r2SCAN meta-GGA run on Tc2FeGe in Fm-3m, no. 225 finished: maximum local magnetic moment = 2.71 μB, volume magnetization μ0M = 0.00 T, abs(P(EF)) = 0.0 %, min(E_non-FM) − EFM = -11 meV per magnetic atom
r2SCAN meta-GGA run on ScHf2Si2 in P4/mbm, no. 127 finished: maximum local magnetic moment = 0.16 μB, volume magnetization μ0M = 0.09 T, abs(P(EF)) = 1 %, min(E_non-FM) − EFM = 4 meV per magnetic atom
r2SCAN meta-GGA run on arsenopyrite-type FeAsTe finished: maximum local magnetic moment = 0.97 μB, volume magnetization μ0M = 0.00 T, min(E_non-FM) − EFM = -33 meV per magnetic atom
r2SCAN meta-GGA run on Sr3InN in Pm-3m finished: maximum local magnetic moment = 0.50 μB, volume magnetization μ0M = 0.00 T, abs(P(EF)) = 0.0 %, min(E_non-FM) − EFM = -49.9 meV per magnetic atom
r2SCAN meta-GGA run on FePd5CuIn in P4/mmm, no. 123 finished: maximum local magnetic moment = 3.52 μB, volume magnetization μ0M = 0.42 T, abs(P(EF)) = 15 %, min(E_non-FM) − EFM = 36 meV per magnetic atom
r2SCAN+rVV10 run on CsPa2S6 in Immm, no. 71 (remark: the magnetic order is undecided) finished: maximum local magnetic moment = 0.51 μB, volume magnetization μ0M = 0.06 T, abs(P(EF)) = 73 %, min(E_non-FM) − EFM = 0.0 meV per magnetic atom
r2SCAN+U run on MnTiO3 in Pnma finished: maximum local magnetic moment = 4.19 μB, volume magnetization μ0M = 0.00 T, min(E_non-FM) − EFM = -18 meV per magnetic atom; vs measured: MnTiO3 (trigonal, R-3): ordered moment 4.55 μB (for Mn, 4.2 K)
r2SCAN+rVV10 run on BaCrH3 in Pm-3m, no. 221 finished: maximum local magnetic moment = 3.22 μB, volume magnetization μ0M = 0.79 T, abs(P(EF)) = 3 %, min(E_non-FM) − EFM = 132 meV per magnetic atom